{"formula": "*Mo(NH₂)F₅ → *MoF₅ + *NH₂ on β-Mo₂N(001) (Mo/N-terminated)", "xc": "rev-vdW-DF2", "remark": "this method missed its lab check", "activation energy from the adsorbed reactant [eV]": 0.26}